Computed values

At the r2SCAN+rVV10 level, CuK4O2Br2 (space group Ibam) shows a formation energy from the elements of -1.50 eV atom⁻¹.